Computed values

Compound & Symmetry & System & Method & Remark & Result \\
\hline
amorphous Ga-Zn oxide (Ga:Zn = 1:5) & - & O atom (bonded to 1 Ga and 3 Zn; 3.22 Å from the defect) at an O vacancy holding one H (charge +1; as H on metal; the missing O was bonded to 4 Zn; nearest metals Zn at 1.9 Å, Zn at 2.0 Å, Zn at 2.0 Å, Zn at 2.4 Å and Zn at 3.1 Å) & r²SCAN & not checked against measurements; a learned potential made the glass; without the cell's charged background, about 0.2 eV higher per unit of positive charge; with the core hole its sign may differ & initial-state O 1s core-level binding energy shift relative to the O average in the defect-free film 0.13 eV; initial-state oxygen 1s core-electron binding energy minus that of the same atom without the defect -0.13 eV \\
2H-MoTe2 (P63/mmc) with Ti on 4.17% of the Mo sites (5.4×10²⁰ cm⁻³) & - & bulk layered crystal, periodic array of neutral dopants, at the undoped r2SCAN+rVV10 lattice, site symmetry mm2, no spin-orbit coupling & LAK on r²SCAN+rVV10 geometries & not checked against measurements; another form is close in energy, and other methods may prefer it & calculated ⟨E⟩ − E_v of the minority-spin impurity band in the bandgap 0.21 eV; calculated lowest energy of the in-gap impurity band in the minority-spin channel with respect to the valence band edge 0.18 eV; calculated minority-spin in-gap impurity band maximum above the valence band edge 0.28 eV; occupancy of the minority-spin in-gap impurity band 0.0 %; fraction of the minority-spin in-gap impurity band localized on Ti 12 %; proportion of the impurity-induced minority-spin gap states on the titanium atom's nearest neighbours 8 % \\
SiC & P63mc & recoiling Si atom, 4H polytype, single trajectory of a 42.8 eV PKA on one of the inequivalent sites, coordinated by 4 C, 192-atom supercell at 0 K, recoil direction about 3° from [000-1] and 68° from the direction to a bonded neighbor, impact parameter 0.2 Å with the C atom 3.1 Å ahead & r²SCAN molecular dynamics & - & residual C vacancy count 0.00; residual Si vacancy count 0.00; total number of atoms left in interstitial, off-lattice or antisite positions 1; N_repl (same-species replacements) 0.00; final distance of the primary recoil atom from its original lattice site 0.1 Å \\
amorphous phase of In-Ga-Zn-O with 4:1:1 cation stoichiometry & - & O atom (bonded to 2 In and 1 Ga; 3.16 Å from the defect) at an O vacancy (charge 0; the missing O was bonded to 2 In, 1 Ga and 1 Zn; nearest metals Zn at 1.7 Å, Ga at 1.7 Å, In at 2.4 Å, In at 2.4 Å and Ga at 3.3 Å) & HSE06 on r²SCAN geometries & such values missed their lab check; a learned potential made the glass & ¹⁷O NMR quadrupolar coupling parameter C_Q 5.50 MHz \\
vapor-phase conversion of W(CH3)6 and AlH3 into WH(CH3)5 and AlH2(CH3) by exchange of ligands & - & - & transition-state theory with Eckart tunneling on ωB97M-V//ωB97X-D3(BJ) (ωB97X-V for some structures) & not checked against measurements; overstated, as the saddle lies below the reactants & log₁₀[k_∞(100 °C)/(cm³ molec⁻¹ s⁻¹)] -11.3; log₁₀[k_∞(200 °C)/(cm³ molec⁻¹ s⁻¹)] -11.7; log₁₀[k_∞(300 °C)/(cm³ molec⁻¹ s⁻¹)] -12.0; log₁₀[k_∞(400 °C)/(cm³ molec⁻¹ s⁻¹)] -12.2 \\
NiSi & Pnma & F-O pair (F off-centre on a vacant Si site and O off-centre on a vacant Ni site), MnP type structure, 96-site supercell & RPBE on rescaled r²SCAN geometries & not checked against measurements; may include binding to the vacancies beside the guests; the two sharing one site, which wasn't tried, may be lower; the interaction reaches far, so further shells and periodic images may matter; only an order of magnitude, with no vibrational entropy & log₁₀ K_pair at 100 °C (dilute-limit equilibrium ratio of pair concentration to the product of isolated-solute concentrations, all per host atom) 13.2; log₁₀ K_pair at 400 °C (dilute-limit equilibrium ratio of pair concentration to the product of isolated-solute concentrations, all per host atom) 7.4 \\
Ge-H bond cleavage of cluster Ge(SiH3)3-H (SiGe model) by OH⁻(aq) with N(CH3)4⁺(aq) & - & 3 more H2O in the explicit shell, preassociated etchant at 1 mol/L, a further (second) alternative to the lowest route, associative & ωB97M-V/C-PCM//B3LYP-D4 & this method missed its lab check; ωB97M-V's barriers for Ge and SiGe are far above those from measured etch rates & maximum Gibbs energy rise from the reactants or any minimum to a later transition state at 25 °C 127.7 kJ/mol \\
Li-substituted ZnSe (F-43m, 3.12% Li occupancy on the Zn site, 6.9×10²⁰ cm⁻³) & - & non-SOC calculation, ordered array of neutral impurities, host at its undoped r2SCAN lattice constants & r²SCAN & not checked against measurements & doping-induced valence band edge shift (aligned at the host cores) 0.047 eV; retained spectral weight at the valence band maximum (VBM) 98 %; proportion of the VBM wavefunction residing on Li 0.4 %; change in CBM energy due to doping, with the host atom cores as reference 0.107 eV; unfolded spectral weight of the conduction band minimum 97 %; CBM weight on Li 0.3 % \\